Simulation summary

crystal	symmetry	functional	result
BaZnPb3	Pm-3m	r2SCAN meta-GGA	bandwidth of hyperbolic dispersion 0.00 eV; C*ab 5; lightness index L* 85; color coordinate a* 0.00; b* color value (+ yellow, − blue) 5; minimum plasma frequency over polarization directions 5.21 eV
tetragonal SrPt2Ge2	I4/mmm	r2SCAN meta-GGA	bandwidth of hyperbolic dispersion 0.00 eV; C*ab 15; lightness index L* 73; color coordinate a* 0.00; b* color value (+ yellow, − blue) 15; minimum plasma frequency over polarization directions 5.13 eV
tetragonal Li2HgIn2	I4/mmm	r²SCAN+rVV10	bandwidth of hyperbolic dispersion 0.00 eV; C*ab 5; lightness index L* 90; color coordinate a* 4; b* color value (+ yellow, − blue) -3; minimum plasma frequency over polarization directions 5.13 eV
tetragonal SrCd2Ge2	I4/mmm	r2SCAN meta-GGA	bandwidth of hyperbolic dispersion 0.00 eV; C*ab 1; lightness index L* 77; color coordinate a* -1; b* color value (+ yellow, − blue) -1; minimum plasma frequency over polarization directions 3.66 eV
orthorhombic K2Zn	Pnma	r²SCAN+rVV10	bandwidth of hyperbolic dispersion 0.23 eV; C*ab 12; lightness index L* 85; color coordinate a* -4; b* color value (+ yellow, − blue) 11; minimum plasma frequency over polarization directions 2.01 eV
tetragonal Th5SbTe4	I4/m	r2SCAN meta-GGA	bandwidth of hyperbolic dispersion 0.00 eV; C*ab 14; lightness index L* 63; color coordinate a* 11; b* color value (+ yellow, − blue) 8; minimum plasma frequency over polarization directions 4.97 eV
TiPtAl	P63/mmc	r2SCAN meta-GGA	bandwidth of hyperbolic dispersion 0.00 eV; C*ab 3; lightness index L* 78; color coordinate a* 2; b* color value (+ yellow, − blue) 2; minimum plasma frequency over polarization directions 3.76 eV
Li2AlGe3	P-4m2	r2SCAN meta-GGA	bandwidth of hyperbolic dispersion 0.00 eV; C*ab 3; lightness index L* 74; color coordinate a* 1; b* color value (+ yellow, − blue) -3; minimum plasma frequency over polarization directions 2.89 eV
tetragonal CaNiOsSi2	I-4m2	r²SCAN+rVV10	bandwidth of hyperbolic dispersion 0.00 eV; C*ab 10; lightness index L* 75; color coordinate a* 1; b* color value (+ yellow, − blue) 10; minimum plasma frequency over polarization directions 4.09 eV
trigonal Mg4HfAl3B4	P3m1	r2SCAN meta-GGA	bandwidth of hyperbolic dispersion 0.00 eV; C*ab 4; lightness index L* 93; color coordinate a* -1; b* color value (+ yellow, − blue) 4; minimum plasma frequency over polarization directions 3.94 eV
tetragonal Lu3Ni2B2N3	I4/mmm	r2SCAN meta-GGA	bandwidth of hyperbolic dispersion 0.00 eV; minimum plasma frequency over polarization directions 2.38 eV; plasmonic FOM (−Re ε/Im ε) at 633 nm 0.00
cubic MgPd2Al	Fm-3m	r2SCAN meta-GGA	bandwidth of hyperbolic dispersion 0.00 eV; C*ab 31; lightness index L* 83; color coordinate a* 4; b* color value (+ yellow, − blue) 30; minimum plasma frequency over polarization directions 8.26 eV